We ran DFT (r2SCAN) on AlCuRu [I4mm, No. 107] and found that its bulk resistivity × MFP, basal plane is 6.389 10⁻¹⁶ Ω m² and its ρλ along the c-axis is 12.70 10⁻¹⁶ Ω m².

We ran DFT (PBEsol) on NbTaCN [P3m1, No. 156] (same cell size and shape as TaMoCN) and found that its bulk resistivity × MFP, basal plane is 7.309 10⁻¹⁶ Ω m² and its ρλ along the c-axis is 16.13 10⁻¹⁶ Ω m².

When tetragonal Pt2Si (+1% (001) biaxial strain) is calculated with DFT (r2SCAN), the bulk resistivity × MFP, basal plane is 16.89 10⁻¹⁶ Ω m², the ρλ along the c-axis is 6.314 10⁻¹⁶ Ω m², the total energy per atom referenced to zero strain is 3.467 meV per atom and the average in-plane stress (tensile positive) is 3.363 GPa.

When hcp Sr [P63/mmc, No. 194] is calculated with DFT (r2SCAN), the bulk resistivity × MFP, basal plane is 35.40 10⁻¹⁶ Ω m² and the ρλ along the c-axis is 20.12 10⁻¹⁶ Ω m².

When W2Ti [I4/mmm, No. 139] is calculated with DFT (PBEsol), the bulk resistivity × MFP, basal plane is 5.389 10⁻¹⁶ Ω m² and the ρλ along the c-axis is 12.00 10⁻¹⁶ Ω m².

When B1 TaC (-1.6% (001) biaxial strain) is calculated with DFT (r2SCAN), the bulk resistivity × MFP, basal plane is 6.783 10⁻¹⁶ Ω m², the ρλ along the c-axis is 6.976 10⁻¹⁶ Ω m², the total energy per atom referenced to zero strain is 14.46 meV per atom and the average in-plane stress (tensile positive) is -13.96 GPa.

We ran DFT (PBEsol) on WC-type MoC (pressure: 20 GPa) and found that its bulk resistivity × MFP, basal plane is 14.70 10⁻¹⁶ Ω m² and its ρλ along the c-axis is 17.69 10⁻¹⁶ Ω m².

When HfTa2C3 [P-3m1] is calculated with DFT (PBEsol), the bulk resistivity × MFP, basal plane is 10.44 10⁻¹⁶ Ω m², the ρλ along the c-axis is 10.82 10⁻¹⁶ Ω m², the isotropic Poisson ratio (VRH) is 0.208, the vL (polycrystal) is 6.602 km s⁻¹, the S-wave velocity of the polycrystalline material is 4.009 km s⁻¹ and the θD from the mean sound velocity is 587.4 K.